Q: What does PBE+D3(BJ) give for Hf$_{2}$ZrVSe$_{8}$ in #164 (+1% equibiaxial strain in (0001))?
A: The unit-cell edge length a is 3.686 angstrom, the unit cell dimension c is 23.70 angstrom, the mass density is 6.734 g/cm3, the average distance from each atom to its closest neighbor is 2.638 angstrom, the minimum first-shell distance around Se is 2.551 angstrom and the longest Se–neighbour distance in the first coordination sphere is 2.675 angstrom.

Task: estimate the r²SCAN result for B20 RuGe.
Answer: unit-cell edge length a 4.857 angstrom, mass density 10.07 g/cm3, average distance from each atom to its closest neighbor 2.451 angstrom, minimum first-shell distance around Ge 2.451 angstrom and longest Ge–neighbour distance in the first coordination sphere 2.475 angstrom
In the lab, RuGe (P213) shows a = 4.85 Å (cubic).